Calculated properties

[PET-OMat-S (machine-learned potential)] NiAs-type scandium monotelluride, Bi_Sc, 1 of 18 replaced: substitution energy = 3.41 eV
[HSE06 hybrid DFT] Cu2ZnSiSe2Te2 (C2), B_Si, 1 of 4 replaced (remark: doubtful: it includes the strain energy of another functional's geometry): substitution energy = 1.63 eV